DFT results

Calculations on CuSc2AsS2 in I-4m2 with PBEsol yield an electron band mass of 1.07 m₀.